Calculated properties

We ran r2SCAN+rVV10 on ordered Mg<sub>0.5</sub>Zn<sub>0.5</sub>O [R3m, rhombohedral] and found that its calculated energy band gap is 2.17 eV. When Mg0.5Zn0.5O (alloy) is measured, the band gap is 4.5 eV (film, metastable solid solution).
When Si2CO2 [I-4m2] is calculated with PBE+D3(BJ), the E<sub>form</sub> is -1.60 eV/atom.